Computed values

At the r²SCAN on HSE06 geometries level, Be on In's site in bixbyite In2O3 (space group Ia-3) (charge 0, spin 1/2, on the In site with 6 O at a mean 2.19 Å, about C1 symmetry, nucleus: In with 6 O at 2.18 to 2.20 Å, 3.7 Å from the atom with the most spin) (remark: a lower, rearranged state exists) shows a C_Q(¹¹⁵In) of 142 MHz and a Voronoi spin population of the atom of -0.002 electrons.